Computed values

Crystal; Symmetry; Case; Functional; Remark; Result
NaPd3H2; Cmmm; r2SCAN structure, axes c < a < b; LAK; -; "ρλ along the a axis at constant λ 24.0 ×10⁻¹⁶ Ω m²; resistivity–mean free path product for transport along b, constant-λ approximation 20.5 ×10⁻¹⁶ Ω m²; ρλ along the c axis at constant λ 10.5 ×10⁻¹⁶ Ω m²; ratio λ/⟨σ⟩ of mean free path to direction-averaged conductivity (constant λ) 16.2 ×10⁻¹⁶ Ω m²"
lutetium monosilicide; Cmcm, orthorhombic; r2SCAN structure, axes c < a < b; DFT (r2SCAN); -; "ρλ along the a axis at constant λ 46.5 ×10⁻¹⁶ Ω m²; resistivity–mean free path product for transport along b, constant-λ approximation 31.3 ×10⁻¹⁶ Ω m²; ρλ along the c axis at constant λ 7.45 ×10⁻¹⁶ Ω m²; ratio λ/⟨σ⟩ of mean free path to direction-averaged conductivity (constant λ) 16.0 ×10⁻¹⁶ Ω m²"
BaCu4As2 (barium copper arsenide); R-3m, rhombohedral; r2SCAN structure; LAK; -; "ρλ along the a axis at constant λ 31.4 ×10⁻¹⁶ Ω m²; ρλ along the c axis at constant λ 45.5 ×10⁻¹⁶ Ω m²; ratio λ/⟨σ⟩ of mean free path to direction-averaged conductivity (constant λ) 35.0 ×10⁻¹⁶ Ω m²"
Zr5CSb3; P63/mcm, hexagonal; r2SCAN structure; DFT-PBEsol; -; "ρλ along the a axis at constant λ 32.6 ×10⁻¹⁶ Ω m²; ρλ along the c axis at constant λ 15.7 ×10⁻¹⁶ Ω m²; ratio λ/⟨σ⟩ of mean free path to direction-averaged conductivity (constant λ) 24.0 ×10⁻¹⁶ Ω m²"
LuNiC2 (lutetium nickel carbide); Amm2, orthorhombic; r2SCAN structure, axes a < b < c; LAK; the lattice has imaginary phonons at 295 K in one or more functionals; "ρλ along the a axis at constant λ 9.85 ×10⁻¹⁶ Ω m²; resistivity–mean free path product for transport along b, constant-λ approximation 37.2 ×10⁻¹⁶ Ω m²; ρλ along the c axis at constant λ 78.8 ×10⁻¹⁶ Ω m²; ratio λ/⟨σ⟩ of mean free path to direction-averaged conductivity (constant λ) 21.3 ×10⁻¹⁶ Ω m²"
LuNiGa4; Cmcm; r2SCAN structure, axes a < c < b; hybrid DFT (HSE06); -; "ρλ along the a axis at constant λ 11.6 ×10⁻¹⁶ Ω m²; resistivity–mean free path product for transport along b, constant-λ approximation 27.2 ×10⁻¹⁶ Ω m²; ρλ along the c axis at constant λ 15.7 ×10⁻¹⁶ Ω m²; ratio λ/⟨σ⟩ of mean free path to direction-averaged conductivity (constant λ) 16.1 ×10⁻¹⁶ Ω m²"
CsCl-type MgRh; Pm-3m; r2SCAN structure; LAK; -; product of bulk resistivity and electron mean free path, ρ₀λ, for constant mean free path 7.73 ×10⁻¹⁶ Ω m²
LaIr2B2C; I4/mmm; r2SCAN structure; DFT (r2SCAN); -; "ρλ along the a axis at constant λ 11.2 ×10⁻¹⁶ Ω m²; ρλ along the c axis at constant λ 17.7 ×10⁻¹⁶ Ω m²; ratio λ/⟨σ⟩ of mean free path to direction-averaged conductivity (constant λ) 12.8 ×10⁻¹⁶ Ω m²"
Ru4Al3B2 (ruthenium aluminum boride); P4/mmm, tetragonal; r2SCAN structure; LAK; -; "ρλ along the a axis at constant λ 30.0 ×10⁻¹⁶ Ω m²; ρλ along the c axis at constant λ 14.2 ×10⁻¹⁶ Ω m²; ratio λ/⟨σ⟩ of mean free path to direction-averaged conductivity (constant λ) 21.9 ×10⁻¹⁶ Ω m²"
Y3PbC (yttrium lead carbide); Pm-3m, cubic; r2SCAN structure; DFT-PBEsol; -; product of bulk resistivity and electron mean free path, ρ₀λ, for constant mean free path 22.0 ×10⁻¹⁶ Ω m²
iridium ditelluride; P-3m1, trigonal; r2SCAN structure; r2SCAN with spin–orbit coupling; without dispersion, so weakly bound layers or chains may lie too far apart; "ρλ along the a axis at constant λ 13.7 ×10⁻¹⁶ Ω m²; ρλ along the c axis at constant λ 26.5 ×10⁻¹⁶ Ω m²; ratio λ/⟨σ⟩ of mean free path to direction-averaged conductivity (constant λ) 16.4 ×10⁻¹⁶ Ω m²"
Sn4As3 (tin arsenide); R-3m, rhombohedral; r2SCAN structure; hybrid DFT (HSE06); without dispersion, so weakly bound layers or chains may lie too far apart; "ρλ along the a axis at constant λ 16.8 ×10⁻¹⁶ Ω m²; ρλ along the c axis at constant λ 30.4 ×10⁻¹⁶ Ω m²; ratio λ/⟨σ⟩ of mean free path to direction-averaged conductivity (constant λ) 19.8 ×10⁻¹⁶ Ω m²"